Task: estimate the ωB97M-V/C-PCM//B3LYP-D4 result for the aqueous reaction H2O + GeH2(SiH3)2 → GeH2(OH)(SiH3) + SiH4 (undissociated molecules at 1 mol/L in pure water, no explicit solvent) (remark: checked against only a few measurements).
Answer: Gibbs energy of reaction at 25 °C -3.7 kJ/mol

Task: estimate the r2SCAN-D4/SMD//B3LYP-D4 result for the reaction HF + Ge(OH)3(OGeF2(OH)) → GeF3(OH) + Ge(OH)4 in aqueous solution (undissociated molecules at 1 mol/L in pure water, no explicit solvent) (remark: checked against only a few measurements; the continuum hydrates HF too weakly).
Answer: Gibbs energy of reaction at 25 °C -14.8 kJ/mol